Computed values

Compound  Space group  System  Method  Remark  Result
Pb3Mn3P2TeO14  P321  N substituting for P, 1 in 4  HSE  not the ground state  average distance from the dopant site to its 4 nearest neighbors 1.374 Å; lattice volume change on a per-atom basis -1.736 %
PbBi2CdO6  R3  H on the O site (site 1 of 2), 1/24 substitution  HSE  -  average distance from the dopant site to its 4 nearest neighbors 2.421 Å
Al8In2As5Sb5  P1  Ge on the In site (next to 3 As and 1 Sb), 1/4 substitution  r²SCAN  doubtful: the k-mesh, or the interpolation on it, may be too coarse  average distance from the dopant site to its 4 nearest neighbors 2.546 Å
Sn2ZnNa2S6  Fdd2  Sb on the Sn site, 1/8 substitution  r²SCAN  doubtful: the cell, or its vacuum, may be too small for this result  average distance from the dopant site to its 4 nearest neighbors 2.517 Å
M-type TaGdO4  C2/c  Re on the Ta site, 25% Re-doped  GGA-PBEsol  doubtful  average distance from the dopant site to its 4 nearest neighbors 1.892 Å
Fe2P2O7  C2/m  Sb substituting for P, 1 in 6  r²SCAN  -  average distance from the dopant site to its 4 nearest neighbors 1.885 Å
In3Se4  P-43m  Al substituting for In, 16.7% Al  GGA-PBEsol  -  average distance from the dopant site to its 4 nearest neighbors 2.409 Å; lattice volume change on a per-atom basis -6.805 %
lonsdaleite Ge  -  Li substitutional, 1.39% Li-doped  r²SCAN  doubtful: differences from other cells or methods may come from unequal k-meshes, smearings or other settings  average distance from the dopant site to its 4 nearest neighbors 2.439 Å
CrLiRbO4  P63  Pt on the Li site, 1/6 substitution  r²SCAN  -  average distance from the dopant site to its 4 nearest neighbors 2.001 Å; lattice volume change on a per-atom basis 0.469 %
H4FeNBr3  P63  C on the N site, 1/4 substitution  r²SCAN  -  average distance from the dopant site to its 4 nearest neighbors 1.086 Å; lattice volume change on a per-atom basis 0.188 %
low quartz (SiO2)  -  Au on the Si site, 16.7% Au-doped  r²SCAN  -  average distance from the dopant site to its 4 nearest neighbors 1.957 Å; lattice volume change on a per-atom basis 3.245 %
alpha-Ga2O3  R-3c  Ge on the O site, 1/24 substitution  r²SCAN  doubtful: a label or description may not fit the structure that was computed  average distance from the dopant site to its 4 nearest neighbors 2.205 Å
CaB2H8  P42/m  Al on the B site, 1/8 substitution  HSE  -  average distance from the dopant site to its 4 nearest neighbors 1.604 Å; lattice volume change on a per-atom basis 7.153 %
AlGa3In2Sb6  P-4m2  Tl on the In site, 12.5% Tl-doped  HSE  -  average distance from the dopant site to its 4 nearest neighbors 2.835 Å
β′-MoO3  -  Cu on the Mo site (site 2 of 2), 1/8 substitution  r²SCAN  -  average distance from the dopant site to its 4 nearest neighbors 1.915 Å; lattice volume change on a per-atom basis -1.722 %
TaVO5  Pnma  Ag substituting for V, 1 in 4  HSE  -  average distance from the dopant site to its 4 nearest neighbors 2.219 Å; lattice volume change on a per-atom basis 2.439 %